Calculated properties

* wurtzite GaP: PBE+D3 (remark: doubtful: it includes the strain energy of another functional's geometry) ΔE relative to the ZB phase 10.13 meV/atom
* SiC in P6₃/mmc, No. 194: GFN1-xTB (tight binding) ΔE relative to the ZB phase 868.1 meV/atom
* ZnTe in P6₄22, No. 181: PBE+D3(BJ) ΔE relative to the ZB phase 106.5 meV/atom
* rock-salt ZnO in Fm-3m: PBEsol (remark: doubtful: it includes the strain energy of another functional's geometry) ΔE relative to the ZB phase 103.8 meV/atom